Calculated properties

CuAgRb2F6 (#225) by hybrid DFT (HSE06) => calculated band gap 2.1 eV
WNCl2 (#63), nonmagnetic calculation by r2SCAN+U+rVV10 => formation energy -0.6 eV/atom